Computed values

SnSSe, nanosheet by HSE06@PBE (remark: doubtful) -> electron affinity 4.92 eV
HgGeBr3Cl3, nanosheet by r2SCAN meta-GGA (remark: doubtful) -> electron affinity 5.01 eV
ZnSiO3 (100) surface [C2/m], 11.8 Å film by PBEsol+D3(BJ) -> electron affinity 4.90 eV
ordered In0.5Ga0.5Se, nanosheet by DFT-LDA (remark: doubtful) -> electron affinity 4.01 eV